Simulation summary

formula  symmetry  method  remark  formation energy per atom [eV/atom]
monoclinic LaFCl2  C2/c  PBEsol  -  -3.0
LuCo4Ga  F-43m  SevenNet-0 (machine-learned potential)  -  -0.2
trigonal Ge2NiCl6  P-3  r2SCAN+rVV10  -  -1.0
MgSc2GeO6  R3  PBEsol  -  -2.9
cubic K2CdZnF6  Fm-3m  PET-MAD-S 1.6 (machine-learned potential)  -  -2.8
orthorhombic ZrV3CN3  Amm2  PBEsol  -  -1.1
cubic CaCd2In  Fm-3m  PBEsol  -  -0.3
tetragonal Cu2GaBSe4  I-4  r2SCAN  -  -0.4
orthorhombic WRu3  Pmmn  LDA  doubtful: it includes the strain energy of another functional's geometry  0.0
trigonal Mg4STe3  P3m1  HSE06  -  -1.1
AlAu2Cu9  P-3m1  HSE06  -  -0.1
tetragonal B7N4Sb3  I-4m2  r2SCAN  -  0.2
tetragonal Cu2ZnGeTe4  I-42m  MACE-MPA-0 (machine-learned potential)  -  -0.2
orthorhombic Cs2Li4PSb  Pmm2  PET-MAD-S 1.6 (machine-learned potential)  -  -0.7
monoclinic Sr2PbGe3Sb3As  Cm  LAK  doubtful: it includes the strain energy of another functional's geometry  -0.3
triclinic Ca4RuN4  P-1  MS0  doubtful: it includes the strain energy of another functional's geometry  -0.6
CoSF  P3m1  optB86b-vdW  -  -1.2
Li2CdSiSe3Te  Cm  PBEsol  -  -0.7
tetragonal Cs2MgI4  I4/mmm  LDA  doubtful: it includes the strain energy of another functional's geometry  -1.6
rhombohedral Hf2B  R-3m  r2SCAN  -  -0.5
tetragonal ZrInZn2  P4/mmm  PBEsol  -  -0.3
orthorhombic YMgAl  Imma  AM05  -  -0.3
ReNiB2  Amm2  r2SCAN+rVV10  -  -0.2
rhombohedral CoCrF6  R-3  PBEsol  not the ground state  -2.2